First-principles data

1. Sr2Pd3AuAs4 in P-4m2: DFT (r2SCAN) mean Bader basin volume (Sr) 18.4 Å³, mean Bader basin volume (Pd) 20.1 Å³, mean Bader basin volume (Au) 22.9 Å³, mean Bader basin volume (As) 21.1 Å³
2. SrB₂S₃O₁₃ in Pnma, #62: DFT (r2SCAN) mean Bader basin volume (Sr) 16.6 Å³, mean Bader basin volume (B) 1.1 Å³, mean Bader basin volume (S) 3.4 Å³, mean Bader basin volume (O) 14.9 Å³
3. Sn₂ZnLa₆ in P6̄2m, #189: DFT (r2SCAN) mean Bader basin volume (La) 29.1 Å³, mean Bader basin volume (Zn) 30.8 Å³, mean Bader basin volume (Sn) 43.1 Å³
4. Cs6I3Br2F in C2/m: r2SCAN+rVV10 mean Bader basin volume (Cs) 40.6 Å³, mean Bader basin volume (I) 61.9 Å³, mean Bader basin volume (Br) 47.5 Å³, mean Bader basin volume (F) 21.6 Å³
5. AcCsSeS in R3m, #160: r2SCAN+rVV10 mean Bader basin volume (Cs) 39.5 Å³, mean Bader basin volume (Ac) 25.6 Å³, mean Bader basin volume (Se) 41.3 Å³, mean Bader basin volume (S) 38.4 Å³
6. Ca₃GeSi₂O₉ in P1̄, #2: DFT (r2SCAN) mean Bader basin volume (Ca) 12.2 Å³, mean Bader basin volume (Ge) 8.2 Å³, mean Bader basin volume (Si) 2.9 Å³, mean Bader basin volume (O) 17.1 Å³
7. In₃LaCa₂ in Cmmm, #65: DFT (r2SCAN) mean Bader basin volume (Ca) 15.5 Å³, mean Bader basin volume (La) 26.7 Å³, mean Bader basin volume (In) 39.3 Å³
8. Cu₂Pd₉V in P4/mmm, #123: DFT (r2SCAN) mean Bader basin volume (V) 9.9 Å³, mean Bader basin volume (Pd) 15.4 Å³, mean Bader basin volume (Cu) 11.3 Å³
9. C₁₄H₁₂Cl₂Te₂ in C2/c, #15: r2SCAN+rVV10 mean Bader basin volume (C) 10.3 Å³, mean Bader basin volume (H) 6.4 Å³, mean Bader basin volume (Te) 39.1 Å³, mean Bader basin volume (Cl) 31.4 Å³
10. BiPdNd in F4̄3m, #216: r2SCAN+rVV10 mean Bader basin volume (Nd) 20.9 Å³, mean Bader basin volume (Pd) 23.3 Å³, mean Bader basin volume (Bi) 33.9 Å³
11. V₃Y₂Ge₄ in P2₁/c, #14: DFT (r2SCAN) mean Bader basin volume (Y) 15.0 Å³, mean Bader basin volume (V) 12.6 Å³, mean Bader basin volume (Ge) 22.9 Å³
12. TlGe₂Se₄ in Cm, #8: r2SCAN+rVV10 mean Bader basin volume (Tl) 31.5 Å³, mean Bader basin volume (Ge) 17.7 Å³, mean Bader basin volume (Se) 33.0 Å³